formula & symmetry & case & functional & remark & surface energy [J/m²] & measured \\
\hline
Mg5In & Amm2 & (100) surface, 4.8 Å film & HSE & doubtful: it includes the strain energy of another functional's geometry & 0.75 & - \\
elpasolite-type Cs$_{2}$NaAlF$_{6}$ & - & (110) slab, 9.1 Å film & r²SCAN & - & 0.43 & - \\
GdRu$_{2}$B$_{2}$ & Fddd & (001) slab, 7.3 Å film & HSE & doubtful: it includes the strain energy of another functional's geometry & 2.27 & - \\
RbSr$_{2}$BiO$_{5}$ & Immm & (100) slab, 8.5 Å film & r²SCAN & - & 0.71 & - \\
CdInPS & R3m & (11$\bar{2}$0) slab, 4.1 Å film & GGA-PBEsol & - & 0.47 & - \\
TiFe2In & P4/mmm & (110) surface, 8.5 Å film & DFT-LDA & doubtful: it includes the strain energy of another functional's geometry & 2.01 & - \\
Sc$_{2}$SnO$_{2}$ & I4/mmm & (100) slab, 7.1 Å film & DFT-LDA & - & 0.98 & - \\
MnCoGa & I4mm & (110) slab, 8.3 Å film & r²SCAN & - & 1.55 & - \\
ceria (CeO$_{2}$) & - & (311) slab, 9.8 Å film & GGA-PBEsol & - & 1.57 & CeO2 (Fm-3m): mean surface energy = 0.86 J/m² (surface enthalpy, hydrated surface, averaged over facets, calorimetry on nanoparticles) \\
Zn$_{3}$S$_{2}$Te & P6$_{3}$mc & (10$\bar{1}$0) slab, 6.8 Å film & GGA-PBEsol & - & 0.60 & - \\
Sn$_{2}$BiSbTe$_{5}$ & Cm & (010) slab, 12.4 Å film & PET-OMat-S (machine-learned potential) & - & 0.08 & - \\
Ba2Pt2Al & R-3m & (11-20) surface, 8.7 Å film & MS0 & doubtful: it includes the strain energy of another functional's geometry & 0.65 & - \\